With HISS, we obtain for interstitial H in diamond cubic Si (space group Fd-3m) (net spin 0 μB at charge +1 and 1 μB at charge 0) (remark: one charge is never the lowest (negative U)) a mass-weighted structural difference ΔQ = (Σ mi ΔR_i²)^½ between charge states +1 and 0 of 0.61 amu^½ Å and a peak atomic displacement for the +1/0 charge-state pair of 0.05 Å.
With HISS, we obtain for interstitial N in InGaZnO4 (space group P2/m) (with its cations ordered, net spin 1 μB at charge +2 and 2 μB at charge +1, in a metastable form at charge +2) (remark: one charge is never the lowest (negative U)) a mass-weighted structural difference ΔQ = (Σ mi ΔR_i²)^½ between charge states +2 and +1 of 5.33 amu^½ Å and a peak atomic displacement for the +2/+1 charge-state pair of 0.37 Å.
With HISS, we obtain for an indium vacancy defect (Vac_In) in indium phosphide (net spin 2 μB at charge -1 and 1 μB at charge -2) (remark: the same atoms are lower as another defect; the spin is unsure) a mass-weighted structural difference ΔQ = (Σ mi ΔR_i²)^½ between charge states -1 and -2 of 4.81 amu^½ Å and a peak atomic displacement for the -1/-2 charge-state pair of 0.46 Å.
With DD-r2SCAN, we obtain for S on O's site in α-quartz SiO2 (space group P3221) (net spin 1 μB at charge +1 and 0 μB at charge 0) a mass-weighted structural difference ΔQ = (Σ mi ΔR_i²)^½ between charge states +1 and 0 of 1.77 amu^½ Å and a peak atomic displacement for the +1/0 charge-state pair of 0.12 Å.